Computed values

Co₂NbSn (space group I4/mmm) | DFT-r2SCAN | magnetic moment 0.50 μB/atom; vs lab value: Co2NbSn (L2_1, Fm-3m): saturation moment per atom = 0.13 μB